Calculated properties

[DD-PBE0 on HSE06 geometries] diamond cubic Si (Fd-3m, cubic), C_Si–S_Si center, charge +1, spin 1/2, about C3v symmetry, nucleus: Si with 4 Si at 2.35 to 2.36 Å, 4.01 Å from the atom with the most spin, mean of 3 alike (remark: sensitive to the k-mesh; the isotropic part lacks core polarization): Fermi-contact hyperfine coupling a for silicon-29 = 3.81 MHz, ²⁹Si anisotropic hyperfine parameter b (with A∥ = a + 2b) = -0.63 MHz